Task: estimate the r2SCAN+rVV10 result for C7H11N3O (space group P21/m).
Answer: formation energy -0.17 eV atom⁻¹